Simulation summary

HSE06 gives body-centered tetragonal niobium(IV) oxide [No. 88] a theoretical min. direct gap of 1.64 eV. r²SCAN predicts that ScRh3O6 [P-3m1] has a cell volume per atom of 13 Å³/atom. r²SCAN predicts that rhombohedral Mo3C2 [No. 167] has a theoretical density of 8.86 g cm⁻³, a formation energy ΔEcp relative to the most competing phases of 75 meV/atom, an E_coh of 6.49 eV/atom and a density of states at the Fermi energy of 0.75 per eV per atom. r2SCAN+U gives TiVO4 [P21] a theoretical density of 4.48 g cm⁻³ and a formation energy ΔEcp relative to the most competing phases of 9 meV/atom. r²SCAN gives orthorhombic tricopper germanide(001) surface a γ_surf of 1.0 J m-2. r2SCAN+rVV10 gives monoclinic TlLiBr4(10-3) surface [No. 14] a γ_surf of 0.2 J m-2. r²SCAN predicts that tetragonal NiCo3Fe4Si16 [No. 123] has a cell volume per atom of 13 Å³/atom. PBEsol gives rhombohedral SnIn2Au [No. 166] an E_form of -0.1 eV/atom. r2SCAN+U gives cubic GaNi2O4 [No. 227] an E_form of -1.5 eV/atom. r²SCAN predicts that trigonal Ga2B [No. 164] has an E_form of 0.3 eV/atom. r²SCAN predicts that tetragonal AgPd4Ni2 [No. 139] (remark: the magnetic order is undecided) has a magnetization M of 0.0 μB/atom. r²SCAN gives La2CeTh4O13 [P1] a cell volume per atom of 16 Å³/atom. r2SCAN+rVV10 predicts that triclinic Mg3BiO5 [No. 2] has a cell volume per atom of 11 Å³/atom. r²SCAN predicts that cubic Co2FeHf3N [No. 216] has a shear elastic modulus of 105 GPa and a Young's modulus of elasticity of 262 GPa. r2SCAN+U gives monoclinic Co5MgCu4O10 [No. 6] a cell volume per atom of 10 Å³/atom. UppASD on a fit to orders in HSE06 gives CaYFeO4 [P4/nmm] a Néel temperature used in the spin-dynamics simulation of 524 K, a highest magnon frequency at room temperature of 20.4 THz and a magnon linewidth at the top of the spin-wave spectrum (300 K) of 1.8 THz. r2SCAN+rVV10 gives monoclinic MoSiO5 [No. 4] a theoretical density of 3.73 g cm⁻³, a formation energy ΔEcp relative to the most competing phases of 28 meV/atom and an E_coh of 6.06 eV/atom. r²SCAN predicts that monoclinic Ta3TiN6 [No. 12] has an E_form of -1.3 eV/atom. r²SCAN predicts that orthorhombic ZrCuBa2N3 [No. 62] has an E_form of -0.9 eV/atom. r2SCAN+rVV10 gives Ag2CuPO4 [P21/c] a cell volume per atom of 12 Å³/atom. HSE06 gives rhombohedral ZrHfMg2O6 [No. 146] a theoretical bandgap energy of 6.4 eV. r²SCAN gives cubic Ta3Na6Cl13 [No. 225] an E_form of -1.7 eV/atom. r²SCAN gives W2MoN3 [P-62m] a cell volume per atom of 10 Å³/atom. r²SCAN gives ScNi4S2 [P42/mnm] a theoretical density of 6.76 g cm⁻³, a formation energy ΔEcp relative to the most competing phases of 209 meV/atom, an E_coh of 4.71 eV/atom and a density of states at the Fermi energy of 0.70 per eV per atom. r2SCAN+rVV10 predicts that monoclinic In2SiTe6 [No. 8] has a cell volume per atom of 31 Å³/atom. r²SCAN gives rhombohedral Ru3CrSi4 [No. 146] an E_form of -0.6 eV/atom. HSE06 gives monoclinic InZn2AsN4 [No. 7] a theoretical min. direct gap of 2.30 eV. r2SCAN+U predicts that orthorhombic CuYO3 [No. 62] has a theoretical density of 5.89 g cm⁻³ and a formation energy ΔEcp relative to the most competing phases of 63 meV/atom. r²SCAN gives triclinic Mo2ZrO5 [No. 1] (remark: the magnetic order is undecided) a maximum magnetic moment on an individual atom of 0.42 μ_B, a Js of 0.01 T, an absolute DOS spin polarization at EF of 0.00 % and an E(lowest non-FM order) − E(FM) of -7 meV per magnetic atom. r²SCAN gives tetragonal AlFeCu2Te4(001) surface [No. 115] (remark: may be polar) a γ_surf of 0.8 J m-2. r2SCAN+rVV10 predicts that Sc2Au3P4 [Cm] has a theoretical bandgap energy of 0.0 eV. r2SCAN+U gives orthorhombic SnNi2O4 [No. 65] a shear elastic modulus of 75 GPa and a Young's modulus of elasticity of 189 GPa.